First-principles data

Calculations on an In atom (with a share of the trapped electrons; neighbours O at 2.06, 2.12, 2.46 and 2.51 Å; nearest metal In at 2.96 Å; 1.78 Å from the defect) at an O vacancy (charge 0; the missing O was bonded to 2 In and 1 Zn; nearest metals In at 1.8 Å, In at 1.9 Å, Zn at 2.0 Å, Ga at 3.0 Å and Zn at 3.4 Å) in amorphous InGaZnO4 (cooled at 3 K/ps) with LAK ΔSCF on r²SCAN geometries (remark: not checked against measurements; a learned potential made the glass) yield a core-level In 3d binding-energy shift (relative to its element's mean in the defect-free film) of -0.36 eV.